Computed values

Crystal & System & Method & Remark & Result \\
\hline
CH3CH(CH3)OH(ad) → CH3CH(CH2)OH(ad) + H(ad) on Cp/Mo(110) (Cp precoverage 2.3 × 10¹⁴ cm⁻²) & supercell area of 1.75 nm² & harmonic transition-state theory on RPBE//rev-vdW-DF2 & may be too fast, as any rise to the separated fragments isn't counted; the reactant is unbound in this method, so this means little & log10 k_f(200 °C) in s⁻¹ 4.9; log10 k_f(300 °C) in s⁻¹ 6.3; log10 k_f(400 °C) in s⁻¹ 7.3 \\
splitting of surface-bound SiH2OCH(CH3)2 into surface-bound SiHOCH(CH3)2 and one hydrogen adatom on the silicon/titanium-terminated (131) face of C54 TiSi2 (a-axis shortest, c-axis longest) & - & harmonic transition-state theory on optB88-vdW//rev-vdW-DF2 & the same calculation in rev-vdW-DF2 missed its lab check on barriers & log10 k_f(200 °C) in s⁻¹ 6.3; log10 k_f(300 °C) in s⁻¹ 7.6; log10 k_f(400 °C) in s⁻¹ 8.5; log10 of the reverse reaction rate per site in s⁻¹ at unit coverages and 300 °C 7.9 \\
NiAl(100), Al-terminated: cyclo[C(CHCH)CCCHCH]* → CHCHCCHCHCC* & - & harmonic transition-state theory on rev-vdW-DF2 & this method missed its lab check on barriers & log10 k_f(200 °C) in s⁻¹ -5.8; log10 k_f(300 °C) in s⁻¹ -2.5; log10 k_f(400 °C) in s⁻¹ -0.2; lg(k_rev/s⁻¹) at 300 °C 0.3 \\
reaction Si2H6* → 2 SiH3* on Ni/Si-terminated NiSi(111) precovered with 2.6 PF3 per nm² & supercell area of 1.16 nm² & harmonic transition-state theory on r2SCAN+rVV10//rev-vdW-DF2 & the same calculation in rev-vdW-DF2 missed its lab check on clean surfaces' barriers; the surface itself rearranges; the layer rearranges into a higher form than its reference, and a lower one may exist & log10 k_f(200 °C) in s⁻¹ 5.0; log10 k_f(300 °C) in s⁻¹ 6.0; log10 k_f(400 °C) in s⁻¹ 6.7; log10 of the reverse reaction rate per site in s⁻¹ at unit coverages and 300 °C -7.7 \\
the reaction CH2NCHCH* → CHCHN* + CH2* on Al-terminated Ni2Al3(10-11) & - & harmonic transition-state theory on rev-vdW-DF2 & this method missed its lab check on barriers & log10 k_f(200 °C) in s⁻¹ 2.2; log10 k_f(300 °C) in s⁻¹ 4.3; log10 k_f(400 °C) in s⁻¹ 5.7; log10 of the reverse reaction rate per site in s⁻¹ at unit coverages and 300 °C -3.7 \\
reaction AlH3(N(CH3)3)* → AlH2(N(CH3)3)* + H* on Al-terminated RuAl(100) precovered with 3.1 (Cp) per nm² & supercell area of 1.61 nm² & harmonic transition-state theory on optB88-vdW//rev-vdW-DF2 & the same calculation in rev-vdW-DF2 missed its lab check on clean surfaces' barriers; may be too fast, as any rise to the separated fragments isn't counted & log10 k_f(200 °C) in s⁻¹ 1.3; log10 k_f(300 °C) in s⁻¹ 3.5; log10 k_f(400 °C) in s⁻¹ 5.1; log10 γ (reaction probability per gas-phase collision with the surface, no blocking by the layer, 300 °C) -4.7 \\
reaction Rh(C2H4)2(acac)* → Rh(C2H4)2* + acac* on Rh(111) precovered with 10.2 O per nm² & 1.57 nm² cell, acac: acetylacetonate & harmonic transition-state theory on RPBE//rev-vdW-DF2 & includes a transfer of charge that depends on the cell, and is probably overstated; may be too fast, as any rise to the separated fragments isn't counted; the reactant is unbound in this method, so this means little & log10 k_f(200 °C) in s⁻¹ -5.7; log10 k_f(300 °C) in s⁻¹ -2.3; log10 k_f(400 °C) in s⁻¹ 0.1 \\
AlClI2* dissociation to AlI2* + Cl* on the (110) face of Al-terminated D0₂₃ (ZrAl3-type) ZrAl3 & - & harmonic transition-state theory on rev-vdW-DF2 & this method missed its lab check on barriers & log10 k_f(200 °C) in s⁻¹ 11.7; log10 k_f(300 °C) in s⁻¹ 11.9; log10 k_f(400 °C) in s⁻¹ 12.0; log10 of the reverse reaction rate per site in s⁻¹ at unit coverages and 300 °C 10.9; log10 of the probability of reaction per surface impingement from the gas at 300 °C 0.0 \\
bond-breaking step that turns adsorbed SiFI into adsorbed SiI plus fluorine adatom on Co/Si-terminated CoSi2(110) & - & harmonic transition-state theory on r2SCAN+rVV10//rev-vdW-DF2 & the same calculation in rev-vdW-DF2 missed its lab check on barriers & log10 k_f(200 °C) in s⁻¹ 3.1; log10 k_f(300 °C) in s⁻¹ 4.8; log10 k_f(400 °C) in s⁻¹ 5.9; log10 of the reverse reaction rate per site in s⁻¹ at unit coverages and 300 °C 2.6 \\
reaction Hf(CH3)(NH2)Cp2* → Hf(NH2)Cp2* + CH3* on Hf/N-terminated HfN(100) & - & harmonic transition-state theory on r2SCAN+rVV10//rev-vdW-DF2 & the same calculation in rev-vdW-DF2 missed its lab check on barriers & log10 k_f(200 °C) in s⁻¹ 7.2; log10 k_f(300 °C) in s⁻¹ 8.3; log10 k_f(400 °C) in s⁻¹ 9.0; log10 of the reverse reaction rate per site in s⁻¹ at unit coverages and 300 °C 2.0 \\
reaction SiH3CH3* → CH3* + SiH3* on Ru/Si-terminated CsCl-type RuSi(110) precovered with 8.2 CH3 per nm² & supercell area of 0.97 nm² & harmonic transition-state theory on r2SCAN+rVV10//rev-vdW-DF2 & the same calculation in rev-vdW-DF2 missed its lab check on clean surfaces' barriers; the surface itself rearranges; the layer rearranges into a higher form than its reference, and a lower one may exist; the saddle has no imaginary mode on a rigid slab; the saddle is mainly another motion than the bond's breaking & log10 k_f(200 °C) in s⁻¹ -11.4; log10 k_f(300 °C) in s⁻¹ -7.3; log10 k_f(400 °C) in s⁻¹ -4.4; log10 of the reverse reaction rate per site in s⁻¹ at unit coverages and 300 °C 2.7 \\
SiH4* + Cl* → SiH3* + HCl* step on Si-terminated TaSi2(10-12) bearing a Cl precoverage of 9.2 atoms per nm² & supercell area of 1.53 nm² & harmonic transition-state theory on r2SCAN+rVV10//rev-vdW-DF2 & the same calculation in rev-vdW-DF2 missed its lab check on clean surfaces' barriers; the surface itself rearranges; an adsorbed state may be short-lived; the layer rearranges into a higher form than its reference, and a lower one may exist; the layer has a lower arrangement that the search missed; the barrier may be too high, as the path starts above the reactants' lowest state; may include a further rebuilding of the surface; the layer is metastable; only an estimate, as no saddle converged & log10 k_fwd (s⁻¹ per site, unit coverages) at 200 °C -27.0; log10 k_fwd (s⁻¹ per site, unit coverages) at 300 °C -20.6; log10 k_fwd (s⁻¹ per site, unit coverages) at 400 °C -16.0 \\
reaction Cu(acac)2* + H* → Cu(acac)* + Hacac* on Al/Cu-terminated θ-CuAl2(101) & Hacac: acetylacetone (enol), acac: acetylacetonate & harmonic transition-state theory on r2SCAN+rVV10//rev-vdW-DF2 & the same calculation in rev-vdW-DF2 missed its lab check on barriers; the path may rise further; the barrier may be far too high, as the path may not begin at the reactant's lowest pose; only an estimate, as no saddle converged & log10 k_fwd (s⁻¹ per site, unit coverages) at 200 °C -2.5; log10 k_fwd (s⁻¹ per site, unit coverages) at 300 °C 0.2; log10 k_fwd (s⁻¹ per site, unit coverages) at 400 °C 2.1; log10 of the reverse reaction rate per site in s⁻¹ at unit coverages and 300 °C 7.4 \\
reaction IrCl(CO)* → IrCl* + CO* on Si-terminated IrSi(011) (axes b < a < c) precovered with 2.5 Cl per nm² & supercell area of 1.57 nm² & harmonic transition-state theory on optB88-vdW//rev-vdW-DF2 & the same calculation in rev-vdW-DF2 missed its lab check on clean surfaces' barriers; an adsorbed state may be short-lived & log10 k_f(200 °C) in s⁻¹ 0.9; log10 k_f(300 °C) in s⁻¹ 3.0; log10 k_f(400 °C) in s⁻¹ 4.4 \\
reaction SiH3N(CH3)2* → SiH2N(CH3)2* + H* on Si-terminated PtSi(011) (axes b < a < c) precovered with 3.8 PF3 per nm² & supercell area of 1.58 nm² & harmonic transition-state theory on r2SCAN+rVV10//rev-vdW-DF2 & the same calculation in rev-vdW-DF2 missed its lab check on clean surfaces' barriers; the layer rearranges into a lower form than its reference; counts from the reactant's rearranged layer; may be too fast, as any rise to the separated fragments isn't counted & log10 k_f(200 °C) in s⁻¹ 4.1; log10 k_f(300 °C) in s⁻¹ 5.5; log10 k_f(400 °C) in s⁻¹ 6.5 \\
reaction Ru(cymene)(chd)* → Ru(cyclo[CH2CHCHCHCHCH])(cymene)* + H* on Ru(0001) precovered with 5.0 O per nm² & 1.59 nm² cell, chd: 1,3-cyclohexadiene, cymene: p-cymene & harmonic transition-state theory on r2SCAN+rVV10//rev-vdW-DF2 & the same calculation in rev-vdW-DF2 missed its lab check on clean surfaces' barriers; may be too fast, as any rise to the separated fragments isn't counted & log10 k_f(200 °C) in s⁻¹ 5.7; log10 k_f(300 °C) in s⁻¹ 7.0; log10 k_f(400 °C) in s⁻¹ 8.0 \\
reaction Ni(CH2CHCH2)(Cp)* → Ni(CH2CCH2)(Cp)* + H* on Ni-terminated δ-Ni2Si(100) (axes b < a < c) precovered with 4.8 I per nm² & supercell area of 1.05 nm² & harmonic transition-state theory on rev-vdW-DF2 & this method missed its lab check on clean surfaces' barriers; the barrier may be too high, as the path starts above the reactants' lowest state; the layer rearranges into a higher form than its reference, and a lower one may exist; a lower path may have been missed; may be too fast, as any rise to the separated fragments isn't counted & log10 k_f(200 °C) in s⁻¹ 2.7; log10 k_f(300 °C) in s⁻¹ 4.5; log10 k_f(400 °C) in s⁻¹ 5.8 \\
surface step Ni(acac)2* + O* → Ni(acac)* + CH3C(O)2CHC(CH3)O* on the nickel (111) surface & acac: acetylacetonate & harmonic transition-state theory on RPBE//rev-vdW-DF2 & - & log10 k_fwd (s⁻¹ per site, unit coverages) at 200 °C -0.1; log10 k_fwd (s⁻¹ per site, unit coverages) at 300 °C 2.4; log10 k_fwd (s⁻¹ per site, unit coverages) at 400 °C 4.2; log10 of the reverse reaction rate per site in s⁻¹ at unit coverages and 300 °C 1.9 \\
cyclo[CCCHCHCHCH]* → CCHCHCHCHC* on Ir(100) & - & harmonic transition-state theory on RPBE//rev-vdW-DF2 & - & log10 k_f(200 °C) in s⁻¹ -5.7; log10 k_f(300 °C) in s⁻¹ -2.4; log10 k_f(400 °C) in s⁻¹ -0.1; lg(k_rev/s⁻¹) at 300 °C 1.0 \\
SiH2I2* → SiH2I* + I* on Cl-precovered, Si-terminated NiSi2(111) (7.8 Cl/nm²) & supercell area of 1.15 nm² & harmonic transition-state theory on optB88-vdW//rev-vdW-DF2 & the same calculation in rev-vdW-DF2 missed its lab check on clean surfaces' barriers; the barrier may be too high, as the path starts above the reactants' lowest state; the surface itself rearranges; the layer rearranges into a higher form than its reference, and a lower one may exist & log10 k_f(200 °C) in s⁻¹ -18.3; log10 k_f(300 °C) in s⁻¹ -13.1; log10 k_f(400 °C) in s⁻¹ -9.4; log10 γ (reaction probability per gas-phase collision with the surface, no blocking by the layer, 300 °C) -26.3 \\
reaction Cu(CH3CH(CH2)CH3)* + H* → Cu* + CH3CH(CH3)CH3* on Al/Cu-terminated η2-CuAl(001) (axes b < c < a) & - & harmonic transition-state theory on RPBE//rev-vdW-DF2 & a lower minimum lies just before the saddle & log10 k_fwd (s⁻¹ per site, unit coverages) at 200 °C 2.9; log10 k_fwd (s⁻¹ per site, unit coverages) at 300 °C 4.7; log10 k_fwd (s⁻¹ per site, unit coverages) at 400 °C 6.0 \\
splitting of surface-bound Ta(CH3OH)(CH3O)3N into surface-bound Ta(CH3O)3N and CH3OH on the nitrogen-terminated (10-11) face of the epsilon phase of TaN & - & harmonic transition-state theory on r2SCAN+rVV10//rev-vdW-DF2 & the same calculation in rev-vdW-DF2 missed its lab check on barriers & log10 k_f(200 °C) in s⁻¹ 11.2; log10 k_f(300 °C) in s⁻¹ 11.8; log10 k_f(400 °C) in s⁻¹ 12.2; log10 of the reverse reaction rate per site in s⁻¹ at unit coverages and 300 °C 3.4 \\
decomposition of HCO* to CH* and O* on the Sc/Si-terminated (010) surface of ScSi indexed with c < a < b & - & harmonic transition-state theory on rev-vdW-DF2 & this method missed its lab check on barriers & log10 k_f(200 °C) in s⁻¹ 5.9; log10 k_f(300 °C) in s⁻¹ 7.2; log10 k_f(400 °C) in s⁻¹ 8.1; log10 of the reverse reaction rate per site in s⁻¹ at unit coverages and 300 °C -1.2 \\
the reaction Mo(NH2)I4* → Mo(NH2)I3* + I* on Mo/N-terminated β-Mo2N(001) & - & harmonic transition-state theory on rev-vdW-DF2 & this method missed its lab check on barriers; close to its periodic image, so may depend on the cell's size; no saddle, as the path falls straight to the products & log10 k_f(200 °C) in s⁻¹ 11.5; log10 k_f(300 °C) in s⁻¹ 11.8; log10 k_f(400 °C) in s⁻¹ 11.9 \\
splitting of surface-bound SiH3CH3 into surface-bound SiH2CH3 and H on the Co/Si-terminated (100) face of CoSi already carrying 6.8 CH3 adsorbates per square nanometer & supercell area of 1.17 nm² & harmonic transition-state theory on rev-vdW-DF2 & this method missed its lab check on clean surfaces' barriers; the layer rearranges into a higher form than its reference, and a lower one may exist & log10 k_f(200 °C) in s⁻¹ 12.4; log10 k_f(300 °C) in s⁻¹ 12.7; log10 k_f(400 °C) in s⁻¹ 12.9; log10 of the reverse reaction rate per site in s⁻¹ at unit coverages and 300 °C 10.1 \\
elementary step AlH(CH3)2* → AlH(CH3)* + CH3* on IrAl(110) (Al/Ir termination) precovered with 2.9 CH2CHCH2 per nm² & supercell area of 1.02 nm² & harmonic transition-state theory on optB88-vdW//rev-vdW-DF2 & the same calculation in rev-vdW-DF2 missed its lab check on clean surfaces' barriers; the barrier may be far too high, as the path may not begin at the reactant's lowest pose & log10 k_f(200 °C) in s⁻¹ 0.4; log10 k_f(300 °C) in s⁻¹ 2.6; log10 k_f(400 °C) in s⁻¹ 4.1; log10 γ (reaction probability per gas-phase collision with the surface, no blocking by the layer, 300 °C) 0.0 \\
reaction SiI* + H* → HI* + Si* on Si/Ti-terminated Ti5Si3(0001) & - & harmonic transition-state theory on rev-vdW-DF2 & this method missed its lab check on barriers; the program warned about an electronic state; a much lower path may exist; the path's real top is probably higher; only an estimate, as no saddle converged & log10 k_fwd (s⁻¹ per site, unit coverages) at 200 °C -13.8; log10 k_fwd (s⁻¹ per site, unit coverages) at 300 °C -8.9; log10 k_fwd (s⁻¹ per site, unit coverages) at 400 °C -5.4; log10 of the reverse reaction rate per site in s⁻¹ at unit coverages and 300 °C 8.6 \\
Co(CO)3(NO)(ads) → Co(CO)3(ads) + NO(ads) on CoAl(110) (Al/Co termination, Al precoverage 14.3 nm⁻²) & supercell area of 0.91 nm² & harmonic transition-state theory on RPBE//rev-vdW-DF2 & the surface itself rearranges; the layer rearranges into a lower form than its reference; an adsorbed state may be short-lived; only an estimate, as no saddle converged; may be too fast, as any rise to the separated fragments isn't counted & log10 k_f(200 °C) in s⁻¹ 8.3; log10 k_f(300 °C) in s⁻¹ 9.1; log10 k_f(400 °C) in s⁻¹ 9.7 \\